DFT results

With r2SCAN+rVV10, we obtain for β-Si₃N₄(0001) bearing 6.0 NH₂ and 6.0 NH per nm², following the adsorption of 5.3 HF per nm² (surface area of 1.50 nm² per cell) a Bader charge state (average net charge) of newly added H attached to 1 N of 0.48 e and a mean H-N bond length for added hydrogen bonded to 1 N of 1.045 angstrom.